Computed values

Compound; Space group; Functional; Energy of formation [eV per atom]
Ti2O3(SO4); C2/m; r²SCAN+rVV10; -2.49